When gaseous NO3 (name: the neutral radical of the nitrato ligand) is calculated with B2GP-PLYP-D3(BJ)//ωB97X-D3(BJ) (remark: not checked against measurements; this method's vertical and adiabatic electronic energies are in an impossible order, so at least one is poor), the anion VDE is 3.85 eV.
When an O atom (bonded to 2 In and 2 Ga at 1.86 to 2.39 Å) in amorphous In-Ga mixed oxide with a molar In-to-Ga ratio of 2:1 (quenched structure 4, no defects) is calculated with r2SCAN with semicore states (remark: such values missed their lab check; a learned potential made the glass), the ¹⁷O quadrupolar coupling constant C_Q is -3.83 MHz.
When an O vacancy with added H near the interface of monoclinic HfO2(001) on amorphous SiO2 (0.5 Å into the monoclinic HfO2 from interface 2) is calculated with DFT (r2SCAN) (remark: one site in one model; the same calculation in HSE06 missed its lab check), the E(+1/-1) − E$_v$, m-HfO$_2$ is 3.50 eV.
When GaMe3 adsorbed on α-cristobalite SiO2(101) with 4.9 Cl per nm² (coverage 0.61 × 10¹⁴ cm⁻², molecular state) is calculated with ωB97M-V//r2SCAN+rVV10 (remark: not checked against measurements; at best metastable, as a reacted form is lower in r2SCAN+rVV10), the adsorption energy, negative when adsorption is favourable is -0.43 eV.
When monoclinic (P21/c) Hf$_{0.5}$Zr$_{0.5}$O$_2$ where La and Gd occupy 3.12% and 3.12% of the cation sites and compensating vacancies occupy 1.56% of the O sites (cell and ions relaxed to zero stress, single Hf$_{15}$Zr$_{15}$LaGdO$_{63}$ SQS cell) is calculated with HSE06 on r2SCAN+rVV10 geometries (remark: not checked against measurements), the total energy difference with respect to the polar Pca2_1 polymorph is -46.0 meV per formula unit.
When the P$_{N}$-Be$_{Ga}$ complex in gallium(III) nitride (q = +1) is calculated with DFT (r2SCAN), the q$_{Bader}$(N) for one atom 1.5 Å from the defect center is -1.73 e, the N Bader charge (mean of 2 atoms, 2.2 Å from defect centre) is -1.78 e, the q$_{Bader}$(Ga) for one atom 2.8 Å from the defect center is 1.48 e, the Ga Bader charge (mean of 2 atoms, 3.0 Å from defect centre) is 1.44 e, the Ga Bader charge (mean of 2 atoms, 3.1 Å from defect centre) is 1.60 e and the q$_{Bader}$(N) for one atom 3.2 Å from the defect center is -1.60 e.
When Si$_2$H$_6$* on Si-terminated C54-TiSi$_2$(111) with 1.7 preadsorbed C$_6$H$_6$* per nm² (simulation cell of 1.82 nm² in the surface plane) is calculated with RPBE//rev-vdW-DF2 (remark: the same calculation in rev-vdW-DF2 missed its lab check on clean surfaces; an adsorbed state may be short-lived; it may split as it lands), the surface binding energy of the adsorbate, E$_b$ (negative if bound) is 0.15 eV.
We ran HISS on an O dangling bond (backed by one Si) with added OH near the interface of SiO2 on Si(001) (model 2) (3.8 Å into the amorphous SiO2 from interface 2) (remark: one site in one model; its depth differs with its charge; the site was built around H, so may be tight; a lower structure may be missing; not checked against measurements) and found that its passivation reaction energy (exothermic negative), exchanging atoms with O$_2$ and H$_2$ gas molecules, Fermi level at mid-gap of silicon is -0.88 eV and its E(products) − E(reactants) for passivation by H$_2$O yielding 1/2 H$_2$, with ε$_F$ at silicon midgap is 1.88 eV.